Calculated properties

DFT (PBEsol) run on polar orthorhombic (Pca21) Hf0.5Zr0.5O2 with S on 1.56% of the anion sites, cell relaxed to zero stress, single Hf16Zr16O63S SQS, lowest-energy polarization inversion path found with no imposed uniformity, 32 f.u. (remark: not checked against measurements) finished: switching barrier E_b = 41.8 meV per formula unit
HSE06 ΔSCF on r2SCAN geometries run on wurtzite GaN [P63mc], Be on Ga's site next to Ge on Ga's site, charge 0, atom: Be with 4 N at 1.79 to 1.93 Å, part of the defect (remark: such values missed their lab check, which had only other elements) finished: Be 1s XPS chemical shift vs. Be on the Ga site (q = -1) = 0.54 eV
r2SCAN on r2SCAN+rVV10 geometries run on Mo(110), with half a layer of O in threefold hollows (2×1), C atom (in C4H10N; bonded to 2 H, N and C; one of 2 alike) of reacted Hf(NEt2)4 (split into C12H30HfN3 (on O) and C4H10N (on Mo)), coverage 0.55 per nm² (remark: other products may be lower) finished: ground-state Bader charge of C = 0.32 e, final-state Bader charge of C, including the core-hole charge = -0.79 e, number of electrons gained by the adsorbate on core-hole formation from Bader analysis, which overestimates the charge transfer = 0.49, range of initial-state C 1s core-level shifts among like atoms (max − min) = 0.30 eV
HSE06-D3(BJ)//r2SCAN+rVV10 run on HfF4(100) facet, ligand transfer F* + CH3COOH → CH3COO* + HF, which hands CH3COO to a top Hf atom (originally bonded to 6 F), 1.52 nm^2 surface supercell (remark: not checked against measurements; the product has a lower form) finished: ΔE_rxn (separated reactants → separated products) = -0.18 eV, energy change on desorption of the gaseous product = 0.64 eV